baddeleyite-type hafnium dioxide, pair made of a Sn atom occupying a Hf lattice site and a Li interstitial, charge 0, spin 1/2, about C1 symmetry, nucleus: Li with 5 O at 1.84 to 2.22 Å, 1 Sn at 2.40 Å and 2 Hf at 2.66 to 2.82 Å, part of the defect, 2.4 Å from the atom with the most spin by PBEsol on HSE06 geometries (remark: this charge is never the stable one) => ⁷Li isotropic hyperfine coupling constant 5.71 MHz, anisotropic ⁷Li hyperfine constant b (A∥ = a + 2b) 1.58 MHz, ⁷Li quadrupole coupling constant (QCC) 0.17 MHz, Voronoi spin population of the atom 0.021 electrons
Si (elemental silicon), pair made of a Pt substitutional and a Li interstitial, charge 0, spin 1/2, about C1 symmetry, nucleus: Li with 9 Si at 2.44 to 2.76 Å and 1 Pt at 2.50 Å, part of the defect, 2.5 Å from the atom with the most spin by r²SCAN on HSE06 geometries (remark: the ground state is unsure) => ⁷Li isotropic hyperfine coupling constant -0.51 MHz, anisotropic ⁷Li hyperfine constant b (A∥ = a + 2b) -0.61 MHz, ⁷Li quadrupole coupling constant (QCC) 0.18 MHz, Voronoi spin population of the atom 0.015 electrons